Simulation summary

* amorphous In-Ga-Zn oxide (In:Ga:Zn = 10:1:1), O atom (bonded to 1 In, 1 Ga and 1 Zn; to 2 In, 1 Ga and 1 Zn without the defect; 2.88 Å from the defect) at an O vacancy holding two H (charge 0; as two H on metals; the missing O was bonded to 2 Ga and 1 Zn; nearest metals Ga at 1.6 Å, Ga at 2.1 Å, Zn at 2.1 Å, Ga at 3.2 Å and In at 3.5 Å): HSE06 on r²SCAN geometries (remark: such values missed their lab check; a learned potential made the glass; includes a lasting rearrangement of the glass) electric quadrupole coupling constant C_Q of the O-17 nucleus 5.83 MHz